Sc6Co3NiZn2 [I4mm] by PBEsol => ΔH_mix relative to Sc3Co2Zn (P4/mmm) and Sc3Ni2Zn (P4/mmm) 2.493 meV atom⁻¹, Voigt-Reuss-Hill Poisson ratio ν_VRH 0.303, aggregate compressional wave velocity VP 5.521 km s⁻¹, transverse wave speed cT in a polycrystalline solid 2.936 km s⁻¹, Debye temperature from elastic constants 389.2 K